Relaxed structures from a DFT study of the gas-phase ligand exchange Co(tmeda)Cl2 + SiH3N(CH3)2 → Co(N(CH3)2)(tmeda)Cl + SiH3Cl; tmeda: tetramethylethylenediamine

They can include metastable forms and fragments. Learned potentials proposed many of the starting structures.

The reactants' complex (8 C, 2 Cl, 1 Co, 25 H, 3 N and 1 Si atoms, quartet), relaxed in ωB97X-D3(BJ):
40
pbc="F F F"
Co -0.312 -0.126 0.479
C 1.742 0.377 2.922
H 0.878 0.463 3.595
H 1.964 -0.686 2.78
H 2.608 0.884 3.39
N 1.409 0.998 1.631
C 1.172 2.428 1.87
H 2.082 2.906 2.282
H 0.346 2.543 2.581
H 0.869 2.942 0.952
C 2.507 0.802 0.676
H 3.389 1.413 0.952
H 2.805 -0.255 0.723
C 2.063 1.156 -0.734
H 2.923 1.128 -1.427
H 1.665 2.179 -0.753
N 0.997 0.251 -1.214
C 1.589 -1.001 -1.717
H 2.227 -0.798 -2.597
H 0.791 -1.697 -2.002
H 2.176 -1.486 -0.93
C 0.247 0.905 -2.298
H -0.5 0.206 -2.697
H 0.922 1.205 -3.121
H -0.279 1.784 -1.904
Cl 0.566 -2.118 1.234
Cl -1.624 1.749 0.65
C -2.745 -1.693 1.019
H -2.055 -2.413 1.478
H -2.904 -0.856 1.714
H -3.716 -2.19 0.834
N -2.157 -1.177 -0.24
C -1.845 -2.304 -1.141
H -2.729 -2.945 -1.307
H -1.522 -1.92 -2.121
H -1.035 -2.906 -0.707
Si -3.35 -0.097 -1.017
H -4.189 0.622 -0.043
H -4.256 -1.037 -1.752
H -2.718 0.762 -2.038
